Calculated properties

Compound  Case  Functional  Average length of the stretching bonds [Å]
hydroxylated α-cristobalite SiO₂(101) (single silanols, 4.9 OH/nm²)  band of the Si-O stretch of O bonded to Hf and Si (mixed with the Hf-O stretch of O bonded to Hf and Si; one mode per cell) at the reacting site before the step Hf-O-H* + TiCl4 → Hf-O-TiCl3* + HCl (earlier: HfCl4 binds at O-H and loses Cl as HCl, then H2O replaces the grafted group's Cl with OH, releasing HCl (three times)), computational cell 1.6 nm² in area  DFT-PBEsol  1.619